First-principles data

When the elementary step CH3OH* → CH2OH* + H* on O-covered Rh(111) with 11.9 preadsorbed O atoms per nm² (in-plane cell area 1.01 nm²) is calculated with r2SCAN+rVV10//rev-vdW-DF2 (remark: the same calculation in rev-vdW-DF2 missed its lab check on clean surfaces' barriers; the layer rearranges into a higher form than its reference, and a lower one may exist; the barrier may be too high, as the path starts above the reactants' lowest state; the slab's lower magnetic state isn't used), the reverse activation barrier from the separately adsorbed products is 0.35 eV.
When Mg on Al's site next to Y on Al's site in alpha-Al2O3 in R-3c (in its lowest form at each charge) is calculated with DD-r2SCAN (remark: not checked against measurements), the relaxation volume (charge 0) is 17.0 Å³.
We ran r2SCAN molecular dynamics on the recoil ejection of AlF from the surface of (100) surface of aluminum, initially bare, with 3.1 fluorine atoms added per square nanometer (individual trajectory after a 8.665 eV surface-normal kick toward the vacuum on AlF as a whole, linked to the slab by 3 Al–F bonds, its Al located 1.62 Å below the uppermost atom, 1.27 nm² cell at 0 K) and found that its gain in potential energy (at 8.83 fs) is 1.55 eV, its gain in potential energy (at 20.6 fs) is 4.32 eV, its gain in potential energy (at 35.71 fs) is 6.11 eV, its gain in potential energy (at 182.38 fs) is 4.32 eV, its gain in potential energy (at 199.02 fs) is 5.48 eV and its gain in potential energy (at 335.87 fs) is 4.85 eV.
When the (111) cubic TiN surface in No. 225 (step-cut slab, t = 17.1 Å, 2D cell parameters 5.98 Å, 5.98 Å and 60°) is calculated with r²SCAN (remark: r2SCAN probably overstates the clean faces' magnetism), the work function (the higher of its 2 distinct values) is 5.38 eV.